| compound | space group | case | method | mean distance from N to 2 O neighbours (for the defect's N) [Å] |
|---|---|---|---|---|
| hafnium dioxide (HfO2) | Pca21 | lanthanum–nitrogen complex (La(Hf)–N(O)), q = +2, 3-coordinate O site, point group C1 | PBEsol at r2SCAN's lattice | 1.456 |